{"formula": "monoclinic HfO₂", "case": "N-for-O substitution next to a Sr-for-Hf substitution, in its lowest form at each charge", "xc": "DD-r2SCAN", "remark": "not checked against measurements", "V_rel (q = +3, E_F = VBM) [Å³]": 12.9, "relaxation volume ΔV_rel of the +3 charge state, Fermi energy at the conduction band edge [Å³]": 16.7, "dE_f/dε_∥ ((001) biaxial strain, tension positive, charge state +3, E_F = E_VBM) [meV/%]": -250, "first derivative of the defect formation energy with respect to tensile strain, [100] uniaxial stress, q = +3, Fermi level pinned at the top of the valence band [meV/%]": -38}